DFT results

We ran LDA on Pt6Ge2Si (space group P-62m) (+2% uniaxial strain along [1-100], other dimensions held) and found that its mean distance to the nearest neighbour is 2.463 Å, its shortest distance from Ge to its first shell of neighbours is 2.438 Å and its longest distance from Ge to its first shell of neighbours is 2.756 Å.

We ran PBE on Hg2ZnTe3 (space group Imm2) (uniaxial [010] strain of +3%, laterally clamped) and found that its mean distance to the nearest neighbour is 2.776 Å, its shortest distance from Te to its first shell of neighbours is 2.715 Å and its longest distance from Te to its first shell of neighbours is 2.924 Å.

When a freestanding sheet of ordered ZrS0.5Se1.5 is calculated with PBEsol, the mean distance to the nearest neighbour is 2.601 Å, the height between the outermost atoms is 3.369 Å, the lattice constant a is 3.617 Å, the lattice constant b is 6.263 Å and the mean distance from the Zr site to its 6 nearest neighbours is 2.666 Å.

When WMoAsP (space group Pmm2) (uniaxial [010] strain of +4.5%, laterally clamped) is calculated with PBE, the mean distance to the nearest neighbour is 2.542 Å, the shortest distance from W to its first shell of neighbours is 2.493 Å and the longest distance from W to its first shell of neighbours is 2.640 Å.

We ran PBEsol on CuScOS (space group R3m) (keeping the CuInOS lattice) and found that its mean distance to the nearest neighbour is 2.139 Å and its mean distance from the Sc site to its 3 nearest neighbours is 2.108 Å.

We ran PBE on VTi2GeSi5 (space group I4mm) (on the lattice of VW2GeSi5) and found that its mean distance to the nearest neighbour is 2.588 Å and its mean distance from the Ti site to its 10 nearest neighbours is 2.652 Å.

We ran PBE on MgCd2S2Se (space group P3m1) (on the lattice of MgZn2S2Se) and found that its mean distance to the nearest neighbour is 2.412 Å and its mean distance from the Cd site to its 4 nearest neighbours is 2.460 Å.

We ran PBEsol on a freestanding sheet of Al4TeSe2S (εyy = +4%, other strain components zero, y in-plane and ⊥ shortest lattice vector) and found that its mean distance to the nearest neighbour is 2.452 Å, its height between the outermost atoms is 5.013 Å, its shortest distance from Te to its first shell of neighbours is 2.630 Å and its longest distance from Te to its first shell of neighbours is 2.663 Å.

When ordered AlSe0.75S0.25 (space group P3m1) (keeping the Ga4Se3S lattice) is calculated with PBE+D3(BJ), the mean distance to the nearest neighbour is 2.426 Å and the mean distance from the Al site to its 4 nearest neighbours is 2.458 Å.

We ran PBE on AgAuBi2 (space group Immm) (on the lattice of AgInBi2) and found that its mean distance to the nearest neighbour is 2.991 Å and its mean distance from the Au site to its 4 nearest neighbours is 2.933 Å.

When PtFe (space group R-3m) ([0001], [1-100] shear strain component = +1.5%) is calculated with PBE, the mean distance to the nearest neighbour is 2.688 Å, the shortest distance from Fe to its first shell of neighbours is 2.688 Å and the longest distance from Fe to its first shell of neighbours is 2.728 Å.

We ran PBE on Mg2Pb3Se5 (space group I4/mmm) (uniaxial [100] strain of +1.6%, laterally clamped) and found that its mean distance to the nearest neighbour is 2.800 Å, its shortest distance from Mg to its first shell of neighbours is 2.634 Å and its longest distance from Mg to its first shell of neighbours is 3.050 Å.

When Co2NiAl6 (space group P-3m1) (keeping the Co2NiSi6 lattice) is calculated with LDA, the mean distance to the nearest neighbour is 2.292 Å and the mean distance from the Al site to its first shell of neighbours is 2.411 Å.

We ran PBEsol on ZrTi3Mo4Si8 (space group C2) (uniaxial [100] strain of -2.25%, laterally clamped) and found that its mean distance to the nearest neighbour is 2.553 Å, its shortest distance from Mo to its first shell of neighbours is 2.525 Å and its longest distance from Mo to its first shell of neighbours is 2.957 Å.

We ran PBEsol on Li4SrSe2I2 (space group P4/mmm) ([001], [100] shear strain component = +3%) and found that its mean distance to the nearest neighbour is 2.676 Å, its shortest distance from Se to its first shell of neighbours is 2.472 Å and its longest distance from Se to its first shell of neighbours is 2.475 Å.

When zirconium nitride (ZrN) (space group Fm-3m) (keeping the InN lattice) is calculated with PBE, the mean distance to the nearest neighbour is 2.350 Å and the mean distance from the Zr site to its 6 nearest neighbours is 2.350 Å.